First-principles data

As2CoMnSr (space group F222) by DFT (LDA) → net magnetization 0.00 μB/atom
Ba2Ru4Ge2AsP (space group Amm2) by DFT-HSE06 → formation enthalpy -0.78 eV atom⁻¹
Al3PdTi2 (space group R-3m), using the Zr2PdAl3 cell parameters by DFT-HSE06 → theoretical band gap 0.00 eV
MgB2Se3S (space group Cm) by B3LYP+SOC → theoretical band gap 2.78 eV